{"compound": "In2GaP2As", "space_group": "Cm", "system": "(010) surface, 6.1 Å film", "method": "HSE03", "computed minimum direct band gap [eV]": 1.414}
{"compound": "BaPt2GeBi", "space_group": "P21/m", "system": "(010) surface, 9.3 Å film", "method": "PET-MAD-S 1.6 (machine-learned potential)", "surface energy σ [J/m²]": 0.61}
{"compound": "NiPt7", "space_group": "Fm-3m", "system": "substitutional Ag on the Ni site (AgNi), on 1 of 4 sublattice sites", "method": "r2SCAN", "remark": "doubtful", "volume change per atom [%]": 1.034}
{"compound": "IrLaO6Sb", "space_group": "P312", "system": "(11-20) facet, 10.6 Å slab", "method": "PBEsol", "total magnetic moment per atom [μ_B/atom]": 0.11}